We ran HSE06 on Sr<sub>2</sub>CaCu<sub>3</sub>O<sub>6</sub> (C2/m, No. 12) and found that its computed E<sub>g</sub> is 0.00 eV.

We ran HSE06 on the (010) surface of Mg<sub>3</sub>Au<sub>2</sub>Zn<sub>4</sub> (C2/m, No. 12) (4.3 Å thin film) (remark: doubtful: it includes the strain energy of another functional's geometry) and found that its γ<sub>surf</sub> is 0.89 J/m2.

We ran PBEsol on Mn<sub>3</sub>FeCo<sub>4</sub> (Pmm2, No. 25) and found that its average DOS within approximately ±0.4 eV of the Fermi level is 1.358 states/eV per atom, its degree of spin polarisation around E<sub>F</sub> is 11.63 %, its modulus of rigidity (Hill average) is 156.8 GPa, its VRH Young's modulus is 390.7 GPa, its highest Gamma-point phonon wavenumber of the calculated cell is 324.0 1/cm and its largest atomic spin magnetic moment is 1.439 μ_B.

When the (100) surface of MnCoGa (I4mm) (4.4 Å film) is calculated with r²SCAN, the γ<sub>surf</sub> is 2.00 J/m2.

When Sc<sub>3</sub>Ti<sub>5</sub>N<sub>8</sub> (R-3m, No. 166) is calculated with PET-MAD-S 1.6 (machine-learned potential), the single-crystal elastic constant C44 is 184.8 GPa and the Poisson's ratio from the Hill-averaged bulk and shear moduli is 0.220.

When Se5S3 (P1) is calculated with rev-vdW-DF2 (remark: doubtful: the gap is so narrow that the bands may be inverted), the harmonic mean of the directional hole effective masses is 0.275 m0.

When Ga substituting for Al in Sc3CoAl3Sn2 (P31m) (1 in 9) is calculated with PET-MAD-S 1.6 (machine-learned potential), the substitutional energy is 0.13 eV.

When the (100) surface of Ga3Al2P5 (Imm2) (7.7 Å film) is calculated with HSE06, the ionization potential is 6.04 eV.

When the (001) surface of α-Sr<sub>2</sub>CrO<sub>4</sub> (I4/mmm, No. 139) (18.8 Å thin film) is calculated with r²SCAN+rVV10, the average DOS within approximately ±0.2 eV of the Fermi level is 0.438 states/eV per atom, the degree of spin polarisation around E<sub>F</sub> is 100 % and the largest atomic spin magnetic moment is 1.988 μ_B.

When the (11-20) surface of Sr2P (R-3m) (6.7 Å film) is calculated with HSE06, the computed E<sub>g</sub> is 0.00 eV.

When CaAuIn<sub>2</sub> (Cmcm, No. 63) is calculated with PBEsol, the formation energy from the elements is -0.58 eV/atom.

When the (11-20) surface of V<sub>4</sub>AuCuC<sub>2</sub> (P-6m2, No. 187) (7.2 Å thin film) is calculated with GAM (remark: doubtful: it includes the strain energy of another functional's geometry), the γ<sub>surf</sub> is 2.50 J/m2.